## Cd2TeO5(110) (C2/c)
DFT-r2SCAN results
surface formation energy: 0.9 J m-2